r²SCAN+rVV10 with HSE06 band edges predicts that a bilayer with In2Se3-tet on top of ZrS3 (remark: this method failed a lab check: barrier for holes) has a valence band lineup (bottom layer measured from the top layer) of -1.12 eV.
r²SCAN+rVV10 with HSE06 band edges gives a bilayer with CdCl2 on top of PtTe2 (remark: this method failed a lab check: barrier for holes) a valence band lineup (bottom layer measured from the top layer) of 4.36 eV.
r²SCAN+rVV10 with HSE06 band edges predicts that a bilayer with ZrSe2 on top of PtSeS (remark: this method failed a lab check: barrier for holes) has a valence band lineup (bottom layer measured from the top layer) of -0.712 eV.
r²SCAN+rVV10 with HSE06 band edges gives a bilayer with LaOI on top of WSe2 (remark: this method failed a lab check: barrier for holes) a valence band lineup (bottom layer measured from the top layer) of 1.76 eV.